GaN, (11-20) in-plane biaxial strain of +2.4%
functional: DFT-PBEsol
a-axis length: 3.229 Å
cell length c: 5.310 Å
calculated density: 5.910 g/cm3
nearest-neighbor distance averaged over all atoms: 1.960 Å
minimum first-shell distance around N: 1.960 Å
maximum distance from N to its first-shell neighbors: 1.986 Å
observed: unstrained GaN (wurtzite, P63mc): density 6.1 g/cm³ (300 K); unstrained GaN (α, P63mc): a = 3.189, c = 5.184 Å

TiNiSi2 (space group #123), uniaxially strained by +1% along [001]
functional: DFT-PBEsol
a-axis length: 3.762 Å
cell length c: 3.529 Å
calculated density: 5.410 g/cm3
nearest-neighbor distance averaged over all atoms: 2.579 Å
minimum first-shell distance around Ti: 2.579 Å
maximum distance from Ti to its first-shell neighbors: 2.660 Å

TaW4Mo3 (space group #65), uniaxially strained by +2% along [010]
functional: DFT-r2SCAN
a-axis length: 3.169 Å
unit-cell edge length b: 4.604 Å
cell length c: 17.80 Å
calculated density: 15.40 g/cm3
nearest-neighbor distance averaged over all atoms: 2.721 Å
minimum first-shell distance around Mo: 2.707 Å

ordered Hf0.5Zr0.25Ti0.25O2 (space group #25), uniaxially strained by +3% along [100]
functional: DFT-PBE
a-axis length: 4.084 Å
unit-cell edge length b: 3.954 Å
cell length c: 10.26 Å
calculated density: 6.255 g/cm3
nearest-neighbor distance averaged over all atoms: 2.034 Å
minimum first-shell distance around Hf: 2.046 Å